DFT results

| compound | system | theory | remark | ferroelectric switching barrier [meV per formula unit] | energy of the switched state referenced to the as-built state, dopants staying on the same sites [meV per formula unit] | Ps = ΔP/2 along the c axis [μC/cm2] |
|---|---|---|---|---|---|---|
| polar orthorhombic (Pca21) Hf0.5Zr0.5O2 with Mg on 3.12% of the cation sites and compensating vacancies on 1.56% of the O sites | stress-free, one quasi-random Zr16Hf15MgO63 cell, uniform polarization reversal through the tetragonal structure | r2SCAN | not checked against measurements | 48.8 | 10.4 | 47.9 |